First-principles data

## In-Zn-O in the amorphous phase (In:Zn at. ratio 1:3), Zn atom (bonded to 3 O; 3.43 Å from the defect) at an O vacancy (charge 0; the missing O was bonded to 1 In and 3 Zn; nearest metals Zn at 1.8 Å, Zn at 1.9 Å, In at 2.2 Å, Zn at 2.8 Å and Zn at 3.4 Å)
LAK on r2SCAN geometries results
remark: such values missed their lab check; a learned potential made the glass
quadrupole coupling C_Q of ⁶⁷Zn: 55.0 MHz

## Ga-Zn-O in the amorphous phase (Ga:Zn at. ratio 1:1), Zn atom (bonded to 4 O; 3.16 Å from the defect) at interstitial H (charge -1; as a hydroxyl; nearest metals Zn at 2.2 Å, Zn at 2.3 Å, Zn at 2.4 Å, Zn at 2.5 Å and Zn at 2.8 Å)
LAK on r2SCAN geometries results
remark: such values missed their lab check; a learned potential made the glass; metals trap two of the electrons; includes a lasting rearrangement of the glass
quadrupole coupling C_Q of ⁶⁷Zn: -32.1 MHz

## amorphous Ga-Zn oxide (Ga:Zn = 1:2), Zn atom (bonded to 4 O; 3.87 Å from the defect) at interstitial H (charge -1; as H on metal; nearest metals Zn at 1.6 Å, Zn at 1.7 Å, Zn at 2.9 Å, Zn at 3.1 Å and Ga at 3.2 Å)
HSE06 on r2SCAN geometries results
remark: such values missed their lab check; a learned potential made the glass; usually not the lowest form at this charge
quadrupole coupling C_Q of ⁶⁷Zn: 25.2 MHz

## amorphous phase of In-Ga-Zn-O with 1:1:2 cation stoichiometry, Zn atom (neighbours O at 1.97, 1.99 and 2.00 Å; H at 1.58 Å; nearest metal Zn at 2.91 Å; 1.58 Å from the defect) at an O vacancy holding one H (charge -1; as H on metal; the missing O was bonded to 1 In, 1 Ga and 2 Zn; nearest metals In at 1.7 Å, Zn at 2.1 Å, Zn at 2.2 Å, Ga at 2.6 Å and Ga at 3.5 Å)
HSE06 on r2SCAN geometries results
remark: such values missed their lab check; a learned potential made the glass; metals trap two of the electrons, and in HSE06 such forms are almost never as stable as charge +1
quadrupole coupling C_Q of ⁶⁷Zn: -19.6 MHz
field-gradient asymmetry η: 0.23

## amorphous phase of In-Ga-Zn-O with 2:1:1 cation stoichiometry, Zn atom (bonded to 4 O; 2.71 Å from the defect) at interstitial H (charge -1; as a hydroxyl; nearest metals Ga at 2.4 Å, In at 2.5 Å, Ga at 2.7 Å, Zn at 2.7 Å and In at 2.7 Å)
LAK on r2SCAN geometries results
remark: such values missed their lab check; a learned potential made the glass; metals trap two of the electrons, and in HSE06 such forms are almost never as stable as charge +1; includes a lasting rearrangement of the glass
quadrupole coupling C_Q of ⁶⁷Zn: -30.2 MHz

## amorphous In-Zn oxide (In:Zn = 1:2), Zn atom (bonded to 4 O; 2.95 Å from the defect) at an O vacancy (charge +2; the missing O was bonded to 1 In and 3 Zn; nearest metals Zn at 2.3 Å, In at 2.4 Å, Zn at 2.8 Å, Zn at 2.9 Å and Zn at 3.0 Å)
LAK on r2SCAN geometries results
remark: such values missed their lab check; a learned potential made the glass; the sign means little, as η is near 1
quadrupole coupling C_Q of ⁶⁷Zn: 24.4 MHz

## In-Zn-O in the amorphous phase (In:Zn at. ratio 1:1), Zn atom (bonded to 5 O at 2.04 to 2.18 Å), quenched, defect-free, sample ID 5
LAK on r2SCAN geometries results
remark: such values missed their lab check; a learned potential made the glass
quadrupole coupling C_Q of ⁶⁷Zn: -10.7 MHz

## amorphous phase of In-Ga-Zn-O with 1:3:6 cation stoichiometry, Zn atom (bonded to 4 O at 1.91 to 2.33 Å), quenched, defect-free, sample ID 7
LAK on r2SCAN geometries results
remark: such values missed their lab check; a learned potential made the glass
quadrupole coupling C_Q of ⁶⁷Zn: 33.7 MHz

## amorphous In-Zn oxide (In:Zn = 5:1), Zn atom (bonded to 4 O at 1.97 to 2.08 Å), defect-free, quenched sample 4
r2SCAN with semicore states results
remark: such values missed their lab check; a learned potential made the glass
quadrupole coupling C_Q of ⁶⁷Zn: -19.3 MHz

## amorphous phase of In-Ga-Zn-O with 2:1:3 cation stoichiometry, Zn atom (bonded to 5 O; 3.72 Å from the defect) at interstitial H (charge -1; as H on metal; nearest metals Zn at 1.9 Å, In at 1.9 Å, Zn at 2.1 Å, Zn at 2.2 Å and In at 3.4 Å)
LAK on r2SCAN geometries results
remark: such values missed their lab check; a learned potential made the glass; usually not the lowest form at this charge; includes a lasting rearrangement of the glass
quadrupole coupling C_Q of ⁶⁷Zn: 17.9 MHz

## Ga-Zn-O in the amorphous phase (Ga:Zn at. ratio 1:5), Zn atom (bonded to 4 O; 2.71 Å from the defect) at interstitial H (charge -1; as H on metal; nearest metals Zn at 1.6 Å, Ga at 2.6 Å, Zn at 2.7 Å, Zn at 3.0 Å and Ga at 3.0 Å)
LAK on r2SCAN geometries results
remark: such values missed their lab check; a learned potential made the glass; usually not the lowest form at this charge; includes a lasting rearrangement of the glass
quadrupole coupling C_Q of ⁶⁷Zn: 19.9 MHz

## amorphous Ga-Zn oxide (Ga:Zn = 2:1), Zn atom (bonded to 4 O at 1.85 to 2.00 Å), defect-free, quenched sample 4
r2SCAN with semicore states results
remark: such values missed their lab check; a learned potential made the glass
quadrupole coupling C_Q of ⁶⁷Zn: -16.9 MHz

## amorphous phase of In-Ga-Zn-O with 1:4:1 cation stoichiometry, Zn atom (bonded to 4 O; 2.98 Å from the defect) at an O vacancy (charge +2; the missing O was bonded to 3 Ga; nearest metals Ga at 2.3 Å, Ga at 2.3 Å, Ga at 2.9 Å, Zn at 3.0 Å and Ga at 3.0 Å)
LAK on r2SCAN geometries results
remark: such values missed their lab check; a learned potential made the glass; includes a lasting rearrangement of the glass; the sign means little, as η is near 1
quadrupole coupling C_Q of ⁶⁷Zn: 10.4 MHz

## amorphous phase of In-Ga-Zn-O with 5:1:3 cation stoichiometry, Zn atom (bonded to 4 O; 3.54 Å from the defect) at an O vacancy holding one H (charge +1; as H on metal; the missing O was bonded to 2 In and 2 Zn; nearest metals Zn at 1.9 Å, Zn at 2.0 Å, In at 2.2 Å, In at 2.4 Å and Ga at 3.3 Å)
LAK on r2SCAN geometries results
remark: such values missed their lab check; a learned potential made the glass
quadrupole coupling C_Q of ⁶⁷Zn: 18.0 MHz

## amorphous In-Ga-Zn oxide (In:Ga:Zn = 1:3:2), Zn atom (bonded to 4 O; to 5 O without the defect; 4.00 Å from the defect) at an O vacancy holding two H (charge 0; as two H on metals; the missing O was bonded to 1 Ga and 3 Zn; nearest metals Zn at 1.7 Å, Zn at 2.0 Å, Ga at 2.3 Å, Zn at 2.9 Å and Ga at 3.2 Å)
HSE06 on r2SCAN geometries results
remark: such values missed their lab check; a learned potential made the glass
quadrupole coupling C_Q of ⁶⁷Zn: 26.1 MHz

## In-Zn-O in the amorphous phase (In:Zn at. ratio 2:1), Zn atom (bonded to 4 O; 3.65 Å from the defect) at an O vacancy (charge 0; the missing O was bonded to 3 In; nearest metals In at 1.3 Å, In at 1.7 Å, In at 3.4 Å, Zn at 3.5 Å and In at 3.5 Å)
r²SCAN results
remark: such values missed their lab check; a learned potential made the glass; the structure isn't a minimum in HSE06; it may ionize in a larger cell; includes a lasting rearrangement of the glass
quadrupole coupling C_Q of ⁶⁷Zn: 7.3 MHz
field-gradient asymmetry η: 0.70

## amorphous In-Ga-Zn oxide (In:Ga:Zn = 3:2:1), Zn atom (bonded to 5 O at 1.93 to 2.37 Å), defect-free, quenched sample 6
r2SCAN with semicore states results
remark: such values missed their lab check; a learned potential made the glass
quadrupole coupling C_Q of ⁶⁷Zn: 32.3 MHz

## amorphous In-Ga-Zn oxide (In:Ga:Zn = 1:2:1), Zn atom (bonded to 4 O at 1.93 to 2.12 Å), defect-free, quenched sample 6
r2SCAN with semicore states results
remark: such values missed their lab check; a learned potential made the glass
quadrupole coupling C_Q of ⁶⁷Zn: 43.0 MHz

## amorphous In-Ga-Zn oxide (In:Ga:Zn = 5:1:6), Zn atom (bonded to 5 O at 2.03 to 2.08 Å) (the higher in coupling of 2 such), defect-free, quenched sample 5
LAK on r2SCAN geometries results
remark: such values missed their lab check; a learned potential made the glass
quadrupole coupling C_Q of ⁶⁷Zn: 24.5 MHz

## amorphous phase of In-Ga-Zn-O with 3:1:2 cation stoichiometry, Zn atom (neighbours O at 2.02, 2.05, 2.06 and 2.06 Å; H at 1.74 Å; nearest metal In at 2.99 Å; 1.74 Å from the defect) at interstitial H (charge -1; as H on metal; nearest metals Zn at 1.7 Å, In at 1.8 Å, In at 2.8 Å, In at 2.8 Å and Ga at 3.4 Å)
LAK on r2SCAN geometries results
remark: such values missed their lab check; a learned potential made the glass; usually not the lowest form at this charge
quadrupole coupling C_Q of ⁶⁷Zn: 13.6 MHz
field-gradient asymmetry η: 0.78

## In-Zn-O in the amorphous phase (In:Zn at. ratio 1:5), Zn atom (bonded to 4 O; 2.37 Å from the defect) at interstitial H (charge +1; as a hydroxyl; nearest metals Zn at 2.4 Å, Zn at 2.4 Å, Zn at 2.5 Å, Zn at 2.6 Å and Zn at 2.7 Å)
r²SCAN results
remark: such values missed their lab check; a learned potential made the glass; includes a lasting rearrangement of the glass
quadrupole coupling C_Q of ⁶⁷Zn: -14.4 MHz
field-gradient asymmetry η: 0.67

## amorphous phase of In-Ga-Zn-O with 2:1:2 cation stoichiometry, Zn atom (bonded to 4 O at 1.92 to 2.03 Å), quenched, defect-free, sample ID 6
LAK on r2SCAN geometries results
remark: such values missed their lab check; a learned potential made the glass
quadrupole coupling C_Q of ⁶⁷Zn: -17.8 MHz

## a-InGaZnO₄, Zn atom (bonded to 5 O; to 4 O without the defect; 3.55 Å from the defect) at an O vacancy holding one H (charge -1; as H on metal; the missing O was bonded to 1 In and 2 Ga; nearest metals Ga at 1.7 Å, Ga at 1.8 Å, In at 2.4 Å, Zn at 2.8 Å and Zn at 3.2 Å)
HSE06 on r2SCAN geometries results
remark: such values missed their lab check; a learned potential made the glass; metals trap two of the electrons, and in HSE06 such forms are almost never as stable as charge +1
quadrupole coupling C_Q of ⁶⁷Zn: 34.2 MHz

## amorphous phase of In-Ga-Zn-O with 2:3:1 cation stoichiometry, Zn atom (bonded to 4 O; 4.00 Å from the defect) at interstitial H (charge +1; as a hydroxyl; nearest metals Zn at 2.5 Å, In at 2.7 Å, Zn at 2.7 Å, In at 2.8 Å and Ga at 3.1 Å)
LAK on r2SCAN geometries results
remark: such values missed their lab check; a learned potential made the glass; includes a lasting rearrangement of the glass
quadrupole coupling C_Q of ⁶⁷Zn: 21.2 MHz